Computed values

1. RhCo3Pt2 (P2/m): BLYP+SOC DOS within ~0.2 eV of EF 1.341 states/eV per atom, maximum local spin moment 1.715 μ_B, largest magnitude of the atomic orbital moment μL 0.076 μ_B